r2SCAN predicts that orthorhombic ZnBeO2 in #33 has an electronic part of the relative permittivity at the r²SCAN level of 3.53.
r2SCAN gives monoclinic Ag2MgGeO4 in #7 an electronic part of the relative permittivity at the r²SCAN level of 4.06.
r2SCAN gives stannite-type Cu2ZnSiTe4 an electronic part of the relative permittivity at the r²SCAN level of 10.83.
r2SCAN predicts that Ba5Ga6O14 in Cmc21 has an electronic part of the relative permittivity at the r²SCAN level of 3.42.
r2SCAN gives orthorhombic silver copper sulfide in #63 an electronic part of the relative permittivity at the r²SCAN level of 9.98.
r2SCAN predicts that Zr3SnO8 in P-43m has an electronic part of the relative permittivity at the r²SCAN level of 5.00.
r2SCAN predicts that monoclinic Mg3Al14O24 in #8 has an electronic part of the relative permittivity at the r²SCAN level of 2.93.
r2SCAN predicts that orthorhombic CdSiAsP in #24 has an electronic part of the relative permittivity at the r²SCAN level of 10.37.